According to Boltzmann equation in r2SCAN, Mn6TeO12 [R-3, rhombohedral] (temperature: 300) has a mean relative phonon linewidth at room temperature (r2SCAN) of 2.2 % and a r2SCAN BTE coherent share of κ_lat at room temperature of 10.39 %.

At the Boltzmann equation in r2SCAN level, Ba4SrCo2N4 [P21/c] (temperature: 300) shows a mean relative phonon linewidth at room temperature (r2SCAN) of 6.4 % and a proportion of the phonon thermal conductivity due to interband tunnelling at room temperature in r2SCAN of 35 %.

According to Boltzmann equation in r2SCAN, NaLa2Ga3GeAs4O2 [P3m1, trigonal] (temperature: 300) has a mean relative phonon linewidth at room temperature (r2SCAN) of 1.3 % and a r2SCAN BTE coherent share of κ_lat at room temperature of 2.06 %.

At the Boltzmann equation in r2SCAN level, RbTlCu2Ge2S6 [P4cc, tetragonal] (temperature: 300) shows a mean relative phonon linewidth at room temperature (r2SCAN) of 4.7 % and a proportion of the phonon thermal conductivity due to interband tunnelling at room temperature in r2SCAN of 45 %.